Calculated properties

With DFT-PBEsol, we obtain for PtNi3Pb2Si2 (Pm) (on the lattice of PtNi3Ge2Si2) a calculated E_gap of 0.0 eV. Calculations on Ba1 C2 F2 O6 Pb2 (R-3m) ((10-10) plane strained biaxially by -1.5%) with rev-vdW-DF2 yield a calculated E_gap of 4.1 eV. With HSE06@PBE, we obtain for ordered Mg0.5Zn0.5O (P3m1) (under uniaxial strain of -3% in the [0001] direction, other dimensions fixed) a calculated E_gap of 3.7 eV. As measured, Mg0.5Zn0.5O (alloy) has a band gap of 4.5 eV (film). With DFT-PBEsol, we obtain for Mn2CoNi (Pmmm) (-2% biaxial strain in the (001) plane) a calculated E_gap of 0.0 eV. With DFT-PBE, we obtain for Cu2 S2 Se2 W1 (Fmm2) (under an applied pressure of 4 GPa) a calculated E_gap of 0.7 eV. Calculations on zinc blende BeSe (F-43m) with GW (G₀W₀@LDA) yield a calculated E_gap of 3.7 eV. In experiments on it, the band gap is 4.0 eV. With PBE+D3(BJ), we obtain for Cd6 S3 Se2 Te1 (P4/mmm) (under an applied pressure of 2 GPa) a calculated E_gap of 0.0 eV. With HSE06@PBE, we obtain for ordered Hf0.25Zr0.75O2 (Cmmm) (under an applied pressure of 4 GPa) a calculated E_gap of 5.5 eV. Calculations on AlBNP (P-6m2) with DFT (LDA) yield a calculated E_gap of 0.6 eV. Calculations on Si5 Sn1 (I-4m2) with GW (G₀W₀@PBE) yield a calculated E_gap of 0.8 eV. With DFT-PBE, we obtain for AgGaHf2O6 (P4/mmm) (on the lattice of AgGaTi2O6) a calculated E_gap of 0.0 eV. Calculations on O6 Si2 Ti1 (C2) with DFT-HSE06 yield a calculated E_gap of 5.9 eV. Calculations on Fe3 Hg1 Ni4 (Pmmm) ((001) plane strained biaxially by -0.8%) with vdW-DF-cx yield a calculated E_gap of 0.0 eV. Calculations on Ge1 Hf1 O8 Zr2 (Amm2) (under an applied pressure of 6 GPa) with PBE0@PBE yield a calculated E_gap of 5.1 eV. Calculations on O4 Sn1 Zn2 (Pbam) with HSE06@PBE yield a calculated E_gap of 2.7 eV. Calculations on Na3 O4 V1 (I-42m) ((001) plane strained biaxially by +0.8%) with DFT-PBEsol yield a calculated E_gap of 3.8 eV. Calculations on rutile HfO2 (P42/mnm) with HSE06@PBE yield a calculated E_gap of 5.8 eV. As measured, HfO2 (phase not stated) has a band gap of 5.68 eV (approximate value). With PBE+D2, we obtain for Co1 Fe1 Ni1 Pd1 (Pmmm) a calculated E_gap of 0.0 eV. With PBE0, we obtain for O6 Pb1 Sn2 Sr1 (Amm2) a calculated E_gap of 3.3 eV. With HSE06@PBE, we obtain for In2Al2P3Sb (Cmm2) (P2 order) a calculated E_gap of 1.0 eV. Calculations on ordered TaW0.5Mo0.5Se4 (P3m1) ((0001) plane strained biaxially by +1.5%) with DFT (LDA) yield a calculated E_gap of 0.0 eV. Calculations on hexagonal MnNiGe (P63/mmc) (-2% biaxial strain in the (0001) plane) with DFT-PBE yield a calculated E_gap of 0.0 eV. Calculations on a two-dimensional crystal of Ni1 O3 P1 (lattice parameters set to TiPO3 values) with DFT-PBEsol yield a calculated E_gap of 0.8 eV. Calculations on Ag2ClF (P4/mmm) with DFT-PBE yield a calculated E_gap of 0.3 eV.